We ran hybrid DFT (HSE06) on a (101)-oriented YBi(AsO4)2 surface in I-4m2 (Bi termination above 2 O, from the bulk band edges) and found that its electron affinity is 1.77 eV.